Simulation summary

Within MACE-MPA-0 (machine-learned potential), Be₃HgS₂Se₂ in Cmm2 is found to have an arithmetic mean of the Voigt and Reuss shear moduli of 34.46 GPa, a Young's modulus (Voigt–Reuss–Hill average) of 88.94 GPa, a maximum phonon frequency at Γ (simulation cell) of 501.0 cm-1, a Poisson's ratio νH in the Hill approximation of 0.290, a longitudinal sound speed in the polycrystalline material of 4.863 km/s and a polycrystalline transverse sound velocity of 2.643 km/s.
Within HISS+SOC, Cu₄SSeTe₂ in P3m1 (biaxially strained by +3% in the (10-10) plane) is found to have a density of electronic states g(E) within roughly 0.2 eV on either side of the Fermi level of 0.550 states/eV per atom.
Mg2SnSiAs4 in I-4 was studied in SevenNet-l3i5 (machine-learned potential), where its arithmetic mean of the Voigt and Reuss shear moduli equals 16.60 GPa, its Young's modulus (Voigt–Reuss–Hill average) equals 45.13 GPa, its elastic modulus C11 equals 73.46 GPa, its elastic modulus C12 equals 47.41 GPa, its elastic modulus C13 equals 45.30 GPa and its elastic modulus C33 equals 61.09 GPa.
Within r²SCAN, AlGaScN₃ in I4mm (at 10 GPa) (remark: without LO-TO splitting) is found to have a top zone-centre optical mode of 773 cm-1.